With r2SCAN meta-GGA, we obtain for Er2 Li3 Se6 Tb1 (space group C2/m, monoclinic) (remark: 4f levels left out) a ΔE_hull of 0.0 meV atom⁻¹ and a crystallographic density Dx of 5.98 g/cm³. With r2SCAN+rVV10, we obtain for C21H14BrNO (space group P-1, triclinic) an average C Bader charge of 0.09 e, an average H Bader charge of 0.06 e, an average O Bader charge of -1.19 e, an average N Bader charge of -1.34 e and an average Br Bader charge of -0.08 e. Calculations on Cr1 F5 Mg1 S1 (space group P1, triclinic) with r2SCAN+U yield a dE_g/dP of 66.1 meV/GPa, a calculated volumetric deformation potential of the energy gap of -0.50 eV, a calculated slope of the minimum direct gap vs. ln(V/V0) of -0.53 eV, a normalized volume derivative of the magnetic moment, (V/M)(dM/dV) of 0.02 and a bulk modulus (K) of 7.6 GPa. With r2SCAN+U, we obtain for Ba1 Fe4 O7 Y1 (space group P21, monoclinic) a ΔE_hull of 39 meV atom⁻¹ and a crystallographic density Dx of 5.16 g/cm³.